## C7H14ClN10O6Sm in P-1, No. 2
r2SCAN+rVV10 results
5d orbital population per Sm atom (occupied states): 1.2
VBM-referenced center of mass of the occupied Sm 5d partial DOS: -3.94 eV
2p orbital population per C atom (occupied states): 2.3
VBM-referenced center of mass of the occupied C 2p partial DOS: -5.90 eV
2p orbital population per O atom (occupied states): 4.7
VBM-referenced center of mass of the occupied O 2p partial DOS: -3.66 eV

## TmAgSn in P63mc, No. 186
r2SCAN meta-GGA results
electronic density of states N(E_F) with SO coupling: 0.13 per eV per atom

## Pd6Al2P in P-62m, No. 189
r2SCAN meta-GGA results
cell volume per atom: 14.4 A^3/atom

## Ca2PmTaO6 in Pc
r2SCAN meta-GGA results
remark: 4f levels left out
hull distance: 0.0 meV atom⁻¹
volumetric mass density: 6.25 g/cm³
energy of formation including the spin-orbit interaction: -3.425 eV atom⁻¹

## FrRb2Ag3As2 in R-3m, No. 166
r2SCAN+rVV10 results
electron effective mass in the ab plane: 0.26 m₀
effective electron mass in the c direction: 0.48 m₀

## LaMg2Ga6 in P6/mmm, No. 191
r2SCAN meta-GGA results
colour parameter L*: 80
a*: 0.00
CIELAB b* (+ yellow, − blue): -3
C* value in CIELAB color space: 3

## Ta4Nb2W3 in P-3m1
r2SCAN meta-GGA results
mean interband ε″ (800–2500 nm): 21

## Sc12NiIn3 in P4/mmm, No. 123
r2SCAN meta-GGA results
number of electrons per f.u. not assigned to any atom: 0.63

## Zr4AuZn in P4/mmm, No. 123
r2SCAN meta-GGA results
colour parameter L*: 80
a*: 0.00
CIELAB b* (+ yellow, − blue): -3
C* value in CIELAB color space: 3

## La3Rh2Ag2Si4 in Immm, No. 71
r2SCAN meta-GGA results
V_zz(Rh): -4.87 ×10²¹ V/m²
asymmetry parameter of the electric field gradient at Rh: 0.12
V_zz(Ag): 16.2 ×10²¹ V/m²
asymmetry parameter of the electric field gradient at Ag: 0.14

## ZrAtBr3 in Cc
r2SCAN+rVV10 results
hull distance: 10 meV atom⁻¹
volumetric mass density: 5.01 g/cm³
energy of formation including the spin-orbit interaction: -1.343 eV atom⁻¹

## HfNi4Rh in F-43m
r2SCAN meta-GGA results
μ_0M: 0.29 T
Fermi-level spin polarization: -51 %

## C8H5NO8U in C2/c, No. 15
r2SCAN+rVV10 results
Pugh ratio (K/G): 2.30
longitudinal sound velocity v_L: 3.80 km s⁻¹
shear wave velocity: 1.99 km s⁻¹
average speed of sound: 2.23 km s⁻¹
θ_D: 298 K
minimum lattice thermal conductivity κ_min: 0.87 W/m-K

## Fe5Ga3 in Cmmm, No. 65
r2SCAN meta-GGA results
rigidity modulus: 50.1 GPa
Young's modulus of elasticity: 135 GPa
lateral contraction ratio ν: 0.34
volumetric mass density: 7.98 g/cm³
bulk modulus (K): 144 GPa
universal anisotropy index A^U: 7.9

## (ClF2)(BF4) in P21/c, No. 14
r2SCAN+rVV10 results
hole mass 6° off the c-axis: 28 m₀
hole effective mass m_h* at 6° from the (100) normal: 46 m₀

## BaHfBi2 in R-3m, No. 166
r2SCAN+rVV10 results
5p orbital population per Ba atom (occupied states): 6.0
occupied Ba 5p band center relative to the Fermi level: -14.00 eV
5d orbital population per Hf atom (occupied states): 2.7
6s orbital population per Bi atom (occupied states): 1.7
occupied Bi 6s band center relative to the Fermi level: -10.73 eV
6p orbital population per Bi atom (occupied states): 4.2

## CuZn6Ga2 in Immm, No. 71
r2SCAN meta-GGA results
average Bader charge of Cu: -0.42 e
average Bader charge of Zn: 0.16 e
average Bader charge of Ga: -0.27 e

## Ag2B2Se3S in C2, No. 5
r2SCAN meta-GGA results
average Bader charge of Ag: 0.39 e
average Bader charge of B: 1.02 e
average Bader charge of Se: -0.58 e
average Bader charge of S: -1.08 e

## CoCr2GeO6 in R3
HSE06 hybrid DFT results
theoretical bandgap energy: 4.00 eV

## LaBiSe3 in Cmcm, No. 63
r2SCAN+rVV10 results
hole effective mass along the c axis: 0.22 m₀
effective hole mass parallel to a: 0.27 m₀
hole mass along the b-axis: 0.38 m₀

## CaScAgIn in F-43m, No. 216
r2SCAN meta-GGA results
electronic DOS at the Fermi energy: 0.58 per eV per atom

## RhPt2Au in R-3m, No. 166
r2SCAN meta-GGA results
average spin moment per Rh atom including induced moments: 1.22 μ_B
average spin moment per Pt atom including induced moments: 0.36 μ_B

## BaPdBi2 in Cmcm, No. 63
r2SCAN+rVV10 results
E_form: -0.76 eV atom⁻¹

## Ca2InSnN in P4/mmm
r2SCAN meta-GGA results
real part ε_1 of the complex permittivity for 633 nm light: -0.80
imaginary part of the dielectric function at 633 nm: 23